First-principles data

[N12] BaTa2O6 in Pbam, no. 55: heat of formation = -2.98 eV per atom
[DFT (r2SCAN)] Pt3Zn in P4/mmm: heat of formation = -0.31 eV per atom
[MS-PBEl] Ta2WMoN4 in P3m1, no. 156 (remark: doubtful: it includes the strain energy of another functional's geometry): heat of formation = -0.49 eV per atom
[DFT (PBEsol)] Al3P2As in I-4m2, no. 119: heat of formation = -0.52 eV per atom